DFT results

A substitutional Hf impurity at the Zr site paired with a substitutional Y impurity at the Zr site (HfZr–YZr) in baddeleyite (ZrO₂) (charge +1, spin 1, about C1 symmetry) was studied in HSE06, where its net spin on all the Hf atoms equals 0.00 electrons, its net spin on all the O atoms equals 2.07 electrons, its net spin on all the Y atoms equals -0.01 electrons and its net spin on all the Zr atoms equals -0.07 electrons.

A substitutional Si impurity at the Hf site paired with a substitutional Sn impurity at the Hf site (SiHf–SnHf) in monoclinic HfO₂ (charge +1, spin 1/2, about C1 symmetry) was studied in HSE06, where its net spin on all the Hf atoms equals -0.02 electrons, its net spin on all the O atoms equals 1.03 electrons, its net spin on all the Si atoms equals -0.01 electrons and its net spin on all the Sn atoms equals 0.00 electrons.

A substitutional Hf impurity at the La site paired with a substitutional Sr impurity at the La site (HfLa–SrLa) in hexagonal La₂O₃ (charge +1, spin 1/2, about C1 symmetry) was studied in DD-PBE0 on HSE06 geometries (remark: a lower, rearranged state exists), where its net spin on all the Hf atoms equals -0.01 electrons, its net spin on all the La atoms equals -0.01 electrons, its net spin on all the O atoms equals 1.02 electrons and its net spin on all the Sr atoms equals 0.00 electrons.

Within HSE06, a substitutional Si impurity at the Hf site paired with a substitutional W impurity at the Hf site (SiHf–WHf) in Hf1 O4 Zr1 (Pc) (polar orthorhombic phase, Hf and Zr in alternate (001) planes, charge -1, spin 3/2, about C1 symmetry) is found to have a net spin on all the Hf atoms of 0.03 electrons, a net spin on all the O atoms of 0.64 electrons, a net spin on all the Si atoms of 0.00 electrons, a net spin on all the W atoms of 2.20 electrons and a net spin on all the Zr atoms of 0.13 electrons.

A substitutional La impurity at the Hf site paired with an O monovacancy (LaHf–VO) in tetragonal Hf1 O4 Si1 (I4₁/amd) (charge +2, spin 1/2, about C1 symmetry) was studied in r²SCAN on HSE06 geometries (remark: the defect's images may have set the spin's place), where its net spin on all the Hf atoms equals -0.02 electrons, its net spin on all the La atoms equals 0.01 electrons, its net spin on all the O atoms equals 1.03 electrons and its net spin on all the Si atoms equals -0.01 electrons.

Within r²SCAN on HSE06 geometries, a substitutional Hf impurity at the Y site paired with a substitutional N impurity at the O site (HfY–NO) in C-type Y₂O₃ (charge -1, spin 1/2, on the Y site with 6 O at a mean 2.28 Å, about C1 symmetry) is found to have a net spin on all the Hf atoms of 0.01 electrons, a net spin on all the N atoms of 0.00 electrons, a net spin on all the O atoms of 0.40 electrons and a net spin on all the Y atoms of 0.60 electrons.